Task: estimate the B2GP-PLYP-D3(BJ)//ωB97X-D3(BJ) result for the gas-phase dissociative electron attachment e⁻ + Hf(MeCp)2(OMe) → Hf(MeCp)2⁻ + OCH3 (remark: not checked against measurements).
Answer: reaction threshold energy from thermochemistry at 0 K 5.00 eV

Q: What does B2GP-PLYP-D3(BJ)//ωB97X-D3(BJ) give for the gas-phase ion-pair formation e⁻ + SnMeBr2 → SnBr2⁻ + CH3⁺ + e⁻ (remark: not checked against measurements)?
A: The reaction threshold energy from thermochemistry at 0 K is 9.00 eV.

Q: What does B2GP-PLYP-D3(BJ)//ωB97X-D3(BJ) give for Mo(O2CH)(g) + e⁻ → Mo(g) + O2CH⁻(g) (remark: not checked against measurements)?
A: The reaction threshold energy from thermochemistry at 0 K is 0.32 eV.

Task: estimate the r2SCAN-D4//ωB97X-D3(BJ) result for the gas-phase dissociative ionization e⁻ + ZnCl(hfac) → ZnCl + hfac⁺ (rearranged) + 2 e⁻ (hfac: hexafluoroacetylacetonato) (remark: not checked against measurements).
Answer: reaction threshold energy from thermochemistry at 0 K 14.27 eV

Task: estimate the r2SCAN-D4//ωB97X-D3(BJ) result for the gas-phase dissociative ionization e⁻ + Zn(OH)(Me-amd) → Zn(Me-amd)⁺ + OH + 2 e⁻ (Me-amd: N,N'-dimethylacetamidinato) (remark: not checked against measurements).
Answer: reaction threshold energy from thermochemistry at 0 K 10.78 eV

Task: estimate the r2SCAN-D4//ωB97X-D3(BJ) result for the gas-phase ion-pair formation e⁻ + SiHBr2I → SiHBr2⁺ + I⁻ + e⁻ (remark: not checked against measurements).
Answer: reaction threshold energy from thermochemistry at 0 K 7.70 eV

Task: estimate the PBE0-D3(BJ)//ωB97X-D3(BJ) result for the gas-phase dissociative ionization e⁻ + GeCl(NMe2) → GeCl⁺ + NMe2 + 2 e⁻ (remark: not checked against measurements).
Answer: reaction threshold energy from thermochemistry at 0 K 10.64 eV

Task: estimate the r2SCAN-D4//ωB97X-D3(BJ) result for dissociative ionization of gaseous MoO2HCl into Mo(O)HCl + O⁺ + 2 e⁻ by electron impact (remark: not checked against measurements).
Answer: reaction threshold energy from thermochemistry at 0 K 20.24 eV

Task: estimate the CCSD(T)//ωB97X-D3(BJ) result for the gas-phase ion-pair formation e⁻ + Se(OEt) → Se⁻ + OEt⁺ (rearranged) + e⁻ (remark: not checked against measurements).
Answer: reaction threshold energy from thermochemistry at 0 K 6.74 eV

Q: What does ωB97M-V//ωB97X-D3(BJ) give for the gas-phase dissociative ionization e⁻ + Nb(OEt)5 → Nb(OEt)4 + OEt⁺ (rearranged) + 2 e⁻ (remark: not checked against measurements)?
A: The reaction threshold energy from thermochemistry at 0 K is 10.04 eV.

Task: estimate the ωB97M-V//ωB97X-D3(BJ) result for the gas-phase DEA pathway of GeCl2(OH2) with GeCl2⁻ as the ionic fragment and H2O as the neutral fragment (remark: not checked against measurements).
Answer: reaction threshold energy from thermochemistry at 0 K -0.87 eV

Q: What does ωB97M-V//ωB97X-D3(BJ) give for the gas-phase ion-pair formation e⁻ + Ni(CO)2(NMe3) → Ni(CO)2⁻ + NMe3⁺ + e⁻ (remark: not checked against measurements; the double hybrid and the other functionals disagree)?
A: The reaction threshold energy from thermochemistry at 0 K is 8.24 eV.

Q: What does r2SCAN-D4//ωB97X-D3(BJ) give for the dissociation of an isolated ZrFCl2 molecule into ZrCl2 and F⁻ upon capture of a free electron (remark: not checked against measurements)?
A: The reaction threshold energy from thermochemistry at 0 K is 3.54 eV.

Q: What does CCSD(T)//ωB97X-D3(BJ) give for electron-impact ion-pair formation from gas-phase GeHF giving GeH⁺ and F⁻ (remark: not checked against measurements)?
A: The reaction threshold energy from thermochemistry at 0 K is 9.71 eV.

Task: estimate the PBE0-D3(BJ)//ωB97X-D3(BJ) result for the gas-phase dissociative electron attachment e⁻ + SiMe3(OPh) → SiMe3⁻ + OPh (remark: not checked against measurements).
Answer: reaction threshold energy from thermochemistry at 0 K 3.38 eV

Task: estimate the CCSD(T)//ωB97X-D3(BJ) result for dissociative electron attachment to gas-phase InHCl2 yielding InHCl⁻ + Cl (remark: not checked against measurements).
Answer: reaction threshold energy from thermochemistry at 0 K 1.69 eV

Task: estimate the ωB97M-V//ωB97X-D3(BJ) result for Cl-atom loss on electron ionization of gaseous CH2ClBr (products: CH2Br⁺ + Cl + 2 e⁻).
Answer: reaction threshold energy from thermochemistry at 0 K 11.96 eV

Q: What does CCSD(T)//ωB97X-D3(BJ) give for the gas-phase dissociative ionization e⁻ + SnH3(SMe) → SnH2(SMe) + H⁺ + 2 e⁻ (remark: not checked against measurements)?
A: The reaction threshold energy from thermochemistry at 0 K is 16.71 eV.

Task: estimate the ωB97M-V//ωB97X-D3(BJ) result for the gas-phase dissociative electron attachment e⁻ + MoCpH2 → MoCpH⁻ + H (remark: not checked against measurements).
Answer: reaction threshold energy from thermochemistry at 0 K 1.97 eV

Task: estimate the PBE0-D3(BJ)//ωB97X-D3(BJ) result for the gas-phase dissociative ionization e⁻ + Zr(NCO)(OMe)3 → Zr(OMe)3⁺ + NCO + 2 e⁻ (remark: not checked against measurements).
Answer: reaction threshold energy from thermochemistry at 0 K 11.05 eV

Q: What does CCSD(T)//ωB97X-D3(BJ) give for the gas-phase dissociative electron attachment e⁻ + WCpH → WCp + H⁻ (remark: not checked against measurements; a ground state's spin is unsure; a structure keeps a stray imaginary mode)?
A: The reaction threshold energy from thermochemistry at 0 K is 2.80 eV.

Task: estimate the ωB97M-V//ωB97X-D3(BJ) result for the gas-phase dissociative ionization e⁻ + SiH(NEt2)2 → SiH(NEt2) + NEt2⁺ (rearranged) + 2 e⁻ (remark: not checked against measurements).
Answer: reaction threshold energy from thermochemistry at 0 K 7.14 eV

Q: What does PBE0-D3(BJ)//ωB97X-D3(BJ) give for the gas-phase dissociative electron attachment e⁻ + IrO2F2 → IrOF2⁻ + O (remark: not checked against measurements)?
A: The reaction threshold energy from thermochemistry at 0 K is 0.27 eV.

Q: What does PBE0-D3(BJ)//ωB97X-D3(BJ) give for dissociative ionization of gaseous SbHF2 into SbHF + F⁺ + 2 e⁻ by electron impact (remark: not checked against measurements)?
A: The reaction threshold energy from thermochemistry at 0 K is 21.93 eV.